According to DFT-r2SCAN, the (101̄0) surface plane of hexagonal GeTa₂V₃ (P6₃/mmc) has a work function φ of 4.41 eV. According to DFT-r2SCAN, the (013) surface plane of orthorhombic AuMg₂ (Pnma) has a work function φ of 3.94 eV.